Computed values

Q: What does DFT-HSE06 give for UHg$_{2}$(11$\bar{2}$0) surface in P6/mmm (12.7 Å thin film)?
A: The density of electronic states g(E) within roughly 0.2 eV on either side of the Fermi level is 0.470 states/eV per atom, the electron spin polarization in an energy window around E$_{F}$ is -14.29 % and the maximum spin magnetic moment on a single atom is 2.729 Bohr magnetons.

Task: estimate the DFT-r2SCAN result for Mg$_{3}$Si$_{2}$(100) surface in P4$_{3}$2$_{1}$2 (7.8 Å thin film).
Answer: density of electronic states g(E) within roughly 0.2 eV on either side of the Fermi level 0.185 states/eV per atom

Q: What does AM05 give for YZnRhGe$_{2}$(100) surface in I$\bar{4}$m2 (6.0 Å thin film) (remark: doubtful)?
A: The density of electronic states g(E) within roughly 0.2 eV on either side of the Fermi level is 0.567 states/eV per atom.

Q: What does DFT-PBEsol give for Sc4RuCo in I422?
A: The density of electronic states g(E) within roughly 0.2 eV on either side of the Fermi level is 1.050 states/eV per atom, the Hill shear modulus is 24.07 GPa, the E$_{VRH}$ is 66.75 GPa, the elastic modulus C$_{11}$ is 152.8 GPa, the elastic modulus C$_{12}$ is 89.14 GPa and the elastic modulus C$_{13}$ is 57.59 GPa.